Calculated properties

Task: estimate the r2SCAN result for the neutral V$_{\mathrm{Y}}$ defect in Al3 Ir1 Y10 (P6$_{3}$/mmc, no. 194) (Wyckoff position 2a at (0, 0, 0), Y-rich limit).
Answer: formation energy E$_{f}$ 1.21 eV

Task: estimate the r2SCAN result for a neutral In vacancy in Sc2InS (R-3m) (In-rich).
Answer: formation energy E$_{f}$ 2.32 eV

Q: What does r2SCAN give for a neutral As vacancy in Ga7AlAs8 (F-43m) (site 16e at 0.88 0.88 0.88, As-rich)?
A: The formation energy E$_{f}$ is 3.95 eV.

Q: What does r2SCAN give for the neutral V$_{\mathrm{Y}}$ defect in Cd1 Ge2 Y2 (P4/mbm, no. 127) (μ_Y at the Y-rich limit)?
A: The formation energy E$_{f}$ is 3.48 eV.

Q: What does r2SCAN+U give for the neutral V$_{\mathrm{Ca}}$ defect in gillespite-type CaCrSi$_{4}$O$_{10}$ (μ_Ca at the Ca-rich limit)?
A: The formation energy E$_{f}$ is 7.85 eV.

Q: What does r2SCAN+rVV10 give for the neutral V$_{\mathrm{Te}}$ defect in Ag2 Cd1 Si1 Te4 (I$\bar{4}$2m, no. 121) (μ_Te at the Te-rich limit)?
A: The formation energy E$_{f}$ is 1.82 eV.

Q: What does r2SCAN+rVV10 give for the neutral V$_{\mathrm{F}}$ defect in B1 F7 Sn2 (Pnma, no. 62) (lattice site 8d, (x, y, z) = (0.16, 0.5, 0.86), μ_F at the F-rich limit)?
A: The formation energy E$_{f}$ is 4.93 eV.

Task: estimate the r2SCAN result for the neutral V$_{\mathrm{O}}$ defect in Ba3 In1 O9 Ru2 (P6$_{3}$/mmc, no. 194) (6h site at (0.51, 0.02, 0.25), O-rich conditions).
Answer: formation energy E$_{f}$ 3.60 eV